HSE06 on r²SCAN geometries run on amorphous InGaZnO4, Ga atom (bonded to 4 O; 2.29 Å from the defect) at interstitial H (charge +1; as a hydroxyl; nearest metals Ga at 2.3 Å, Zn at 2.4 Å, Zn at 2.6 Å, In at 2.8 Å and In at 2.8 Å) (remark: such values missed their lab check; a learned potential made the glass; includes a lasting rearrangement of the glass) finished: ⁷¹Ga quadrupolar coupling constant C_Q = 15.3 MHz